Formula & Symmetry & Theory & Volume per atom [Å³ per atom] \\
\hline
Sr2TeF2 & I4/mmm & r2SCAN+rVV10 & 22.4 \\
SrIr$_4$B$_4$ & P4$_2$/n, no. 86 & DFT (PBEsol) & 12.8 \\
GeSb$_4$Se$_4$ & P$\bar{3}$m1, no. 164 & r2SCAN+rVV10 & 27.2 \\
Ni$_5$GaAs & P4/mmm, no. 123 & r2SCAN meta-GGA & 11.9 \\